DFT results

When Ir2Si [No. 62] is calculated with PET-MAD-S 1.6 (machine-learned potential), the enthalpy of formation is -0.49 eV/atom.
When Pt2La3Si4 [No. 12] is calculated with GGA-PBEsol, the volume is 21.5 Å³ per atom.
We ran GGA-PBEsol on In5YLa4 [No. 123] (remark: without LO-TO splitting) and found that its top zone-centre optical mode is 138 cm-1.
We ran GGA-PBEsol on a tungsten substitutional on nickel in D019 InNi3 (1 in every 18 substituted) and found that its unit cell dimension a is 5.309 Å, its c is 4.208 Å, its average bond length at the dopant site (12 nearest neighbors) is 2.630 Å and its atomic volume change ΔΩ/Ω_0 is 2.251 %.
When MgTi5 [P-6m2] is calculated with r²SCAN, the density of electronic states g(E) within roughly 0.4 eV on either side of the Fermi level is 1.074 states/eV per atom.
When Au3Na2KAs2 [No. 166] is calculated with PET-OMAD-S+D3(BJ) (machine-learned potential), the enthalpy of formation is -0.37 eV/atom.
When the (0 0 1) TaTiO4 surface [No. 14] (10.1 Å slab) is calculated with r²SCAN, the surface energy σ is 1.37 J/m2.
When the (1 0 0) ordered InP0.6Sb0.4 surface [No. 5] (19.4 Å slab) is calculated with DFT-LDA (remark: doubtful: it includes the strain energy of another functional's geometry), the surface energy σ is 0.86 J/m2.
We ran HSE on Co8RhTa3 [No. 10] and found that its density of electronic states g(E) within roughly 0.4 eV on either side of the Fermi level is 0.377 states/eV per atom.
When the (001) surface of RbAuCdS2 [Pcca] (10.4 Å film) is calculated with HSE, the theoretical E_g is 1.45 eV. Experiment gives bulk RbAuCdS2 (orthorhombic) a band gap of 2.81 eV.
We ran mBEEF on a lead substitutional on strontium in rock salt strontia (1 in every 16 substituted) and found that its substitution energy is 3.73 eV.
We ran SevenNet-l3i5 (machine-learned potential) on NiCu2Al [P4/mmm] and found that its bulk elastic modulus is 152 GPa.